With GGA-PBEsol, we obtain for Cs2Pb2BrCl5 (space group I4/mmm) a harmonic mean of the directional hole effective masses of 0.162 m0.

With GGA-PBE, we obtain for TlAgAl2F8 (space group I4/mmm) a harmonic mean of the directional hole effective masses of 1.216 m0.

Calculations on CsTlSnCl6 (space group F-43m) with r²SCAN (remark: doubtful) yield a harmonic mean of the directional hole effective masses of 1.766 m0.

With DFT-LDA, we obtain for beta-gallium(II) sulfide (space group P6_3/mmc) a harmonic mean of the directional hole effective masses of 0.360 m0.